Compound  Case  Method  Remark  Result
amorphous Al$_{2}$O$_{3}$ surface with an OH density of 7.2 nm⁻²  reaction [C4H9O3P]H* + HfCl4 → [C4H9O3P]HfCl3* + HCl at a full inhibitor layer of butylphosphonic acid (bound by BuPO3H2 + OH* → PC4H10O3* + H2O; 5.4 per nm²), 1.11 nm² cell, gas at 10 Pa  transition-state theory on HSE06-D3(BJ)//r2SCAN+rVV10  not checked against measurements; a product has no bond to the surface, and might desorb; from a constrained structure, not a true saddle; one patch of a glass that a learned potential made; other bonds change too; the reference layer relaxed to a lower form; the slab has a lower form; the top may be a constrained point on the way into the layer; with estimated vibrations  log10 of the net rate per site in s⁻¹, ignoring competing reactions (150 °C) -4.7; log10 of the net rate per site in s⁻¹, ignoring competing reactions (250 °C) -3.9; log10 of the net rate per site in s⁻¹, ignoring competing reactions (350 °C) -3.2
methyl-terminated amorphous SiO$_{2}$ with residual OH (2.8 Si-CH$_{3}$ and 1.4 OH per nm²), a model of SiOCH  reaction O-H* + TiBr4 → O-TiBr3* + HBr, 1.45 nm² cell, gas at 10 Pa  transition-state theory on r2SCAN+rVV10  this method missed its lab check on sticking probabilities; one patch of a glass that a learned potential made; the slab may have a lower form  log10 of the net rate per site in s⁻¹, ignoring competing reactions (150 °C) 0.3; log10 of the net rate per site in s⁻¹, ignoring competing reactions (250 °C) 0.1; log10 of the net rate per site in s⁻¹, ignoring competing reactions (350 °C) 0.0; log10 of the net rate per site in s⁻¹, ignoring competing reactions (450 °C) -0.1